When an oxygen interstitial defect in 4H-silicon carbide (4H polytype, charge +1, spin 1/2, about Cs symmetry, nucleus: C with 4 Si at 1.87 to 1.90 Å, 3.01 Å from the atom with the most spin, mean of 2 alike) is calculated with DD-PBE0 on HSE06 geometries, the isotropic ¹³C hyperfine coupling constant is 15.6 MHz, the ¹³C anisotropic hyperfine parameter b (A∥ = a + 2b) is 2.81 MHz and the net spin within the atom's Voronoi cell is 0.024 electrons.
We ran DD-PBE0 on HSE06 geometries on a substitutional boron dopant adjacent to a monovacancy in diamond (carbon) (charge 0, spin 1/2, about Cs symmetry, nucleus: C with 4 C at 1.50 to 1.56 Å, 1.5 Å from the atom with the most spin, mean of 2 alike) (remark: may be spin-contaminated) and found that its isotropic ¹³C hyperfine coupling constant is -14.2 MHz, its ¹³C anisotropic hyperfine parameter b (A∥ = a + 2b) is 1.14 MHz and its net spin within the atom's Voronoi cell is -0.002 electrons.